Simulation summary

[G0W0@r2SCAN] Ca2NF [R-3m], start: r²SCAN: min. E_g^dir (G0W0, r2SCAN start) = 3.55 eV, direct QP gap minus fundamental QP gap (G_0W_0 from r2SCAN) = 0.00 eV